Calculated properties

Zr4VTa3C4N4 (P3m1, no. 156); DFT (r2SCAN) (remark: doubtful: it includes the strain energy of another functional's geometry); excess enthalpy over a mechanical mixture of P3m1 TaZrCN and P3m1 VZrCN -6.055 meV per atom